Computed values

La4CSe3 (P2/c) | BLYP | density of states within about 0.4 eV of the Fermi energy: 0.417 states/eV per atom
SnGeSi4 (P-3m1), neutral Si-on-Sn antisite, 36-atom cell, from the pure elements | optB86b-vdW (remark: doubtful: it includes the strain energy of another functional's geometry) | formation energy: -0.61 eV